Simulation summary

Calculations on the reaction Ru(EtCp)(dmpd)* + O* → Ru(CH3C(CH2)CC(CH2)CH3)(EtCp)* + OH* on Ru(10-11) (dmpd: 2,4-dimethylpentadienyl) with r2SCAN+rVV10//rev-vdW-DF2 (remark: this method puts whole depositions too far uphill) yield a reaction energy (each species adsorbed separately) of -2.69 eV.

With RPBE//rev-vdW-DF2, we obtain for *NHNH → *NHN + *H over Mo(111) (remark: not checked against measurements) a reaction energy (each species adsorbed separately) of -0.21 eV.